compound	space group	theory	electric field gradient V_zz at As [×10²¹ V/m²]	EFG asymmetry parameter η at the As site	magnitude of the As quadrupole coupling constant [MHz]	highest As NQR frequency [MHz]
As1 C2 In1 Mn4	P-6m2, no. 187	r2SCAN	-9.75	0.00	73.3	36.7